Task: estimate the PET-OMAD-S (machine-learned potential) result for neutral Al on the Ga site (AlGa) (site 2 of 4) in Ga2AlPSb2 in P1 (36-atom simulation cell, with respect to the elemental phases).
Answer: defect formation energy -0.15 eV

Q: What does r²SCAN+D3(BJ)-ATM give for substitutional Mo on the Sb site (MoSb) in YCd2SbO6 in R3 (1 of 4 replaced)?
A: The net spin moment of the cell is 0.984 μB and the largest spin moment on one atom is 0.613 μB.

Q: What does r2SCAN meta-GGA give for a neutral Mo vacancy in MoNi6Al in P4/mmm (32-atom cell)?
A: The mean outward shift of the defect site's first shell of neighbours is -0.023 Å and the largest shift of a host atom is 0.035 Å.

Task: estimate the r2SCAN meta-GGA result for substitutional Se on the P site (SeP) in Mg2PN3 in Cmc21 (1 of 6 replaced).
Answer: net spin moment of the cell 1 μB and largest spin moment on one atom 0.356 μB

Task: estimate the GGA-PBEsol result for substitutional Hg on the Al site (HgAl) in FeCoAl2 in P4/mmm (25% Hg doping, +2.25% biaxial strain in the (001) plane).
Answer: density of states within about 0.4 eV of the Fermi level 0.948 states/eV per atom, spin polarisation near the Fermi level -41.97 %, net spin moment of the cell 2.188 μB and largest spin moment on one atom 1.145 μB

Task: estimate the rev-vdW-DF2 result for a PtIn5(100) slab in I4/mcm (7.0 Å thick film) (remark: doubtful: it includes the strain energy of another functional's geometry).
Answer: surface energy 0.61 J/m²

Q: What does r2SCAN meta-GGA give for the neutral Te vacancy (VTe) (site 2 of 2) in Y6Si2SbTe3 in P-1 (simulation box of 36 atoms)?
A: The mean outward shift of the defect site's first shell of neighbours is 0.005 Å and the largest shift of a host atom is 0.038 Å.

Task: estimate the r2SCAN meta-GGA result for GaSbO4 (gallium antimonate) in Pnc2.
Answer: mean electron mass 0.24 electron masses

Q: What does HSE06 hybrid DFT give for the neutral O vacancy (VO) (next to 1 Bi and 1 Sc) in ScBiO3 in P-1 (simulation box of 30 atoms)?
A: The calculated widest gap near the Fermi level is 1.807 eV and the calculated gap between filled and empty levels is 1.807 eV.

Task: estimate the HSE06 hybrid DFT result for O substituting for N in La6In2N in Fm-3m (1 in 4).
Answer: density of states within about 0.4 eV of the Fermi level 0.666 states/eV per atom

Task: estimate the TASK result for a MgYPd2(110) slab in P4/mmm (9.5 Å thick film).
Answer: work function 3.19 eV

Task: estimate the DFT-LDA result for Ba4Au3Zn in Pmm2.
Answer: density of states within about 0.4 eV of the Fermi level 0.689 states/eV per atom